| Formula | Symmetry | Case | Functional | Remark | Result |
|---|---|---|---|---|---|
| bixbyite In2O3 | No. 206 | iridium substituting for indium, site 8a, first coordination shell 6 × O, average site–O distance 2.18 Å | DD-RSH-CAM | - | shortest Ir–O bond length, q = +4 1.90 Å; Ir displacement from the ideal lattice site, charge state +4 0.01 Å; shortest Ir–O bond length, q = +2 1.90 Å; Ir displacement from the ideal lattice site, charge state +2 0.00 Å; shortest Ir–O bond length, q = +1 2.00 Å; Ir displacement from the ideal lattice site, charge state +1 0.00 Å |
| wurtzite ZnO | P63mc | Ir on Zn's site | DD-RSH-CAM | - | shortest Ir–O bond length, q = 0 2.10 Å; Ir displacement from the ideal lattice site, charge state 0 0.17 Å |
| rutile TiO2 | P42/mnm | Ir on Ti's site | DD-RSH-CAM | - | shortest Ir–O bond length, q = 0 1.96 Å; Ir displacement from the ideal lattice site, charge state 0 0.01 Å; shortest Ir–O bond length, q = -1 2.03 Å; Ir displacement from the ideal lattice site, charge state -1 0.01 Å |
| t-ZrO2 | - | iridium substituting for zirconium | DD-RSH-CAM | - | shortest Ir–O bond length, q = -3 1.99 Å; Ir displacement from the ideal lattice site, charge state -3 1.26 Å |
| corundum (Al2O3) | - | iridium substituting for aluminum | HSE06 | this charge state isn't settled | shortest Ir–O bond length, q = +3 1.87 Å; Ir displacement from the ideal lattice site, charge state +3 0.09 Å; shortest Ir–O bond length, q = +2 1.87 Å; Ir displacement from the ideal lattice site, charge state +2 0.08 Å; shortest Ir–O bond length, q = +1 1.96 Å; Ir displacement from the ideal lattice site, charge state +1 0.07 Å |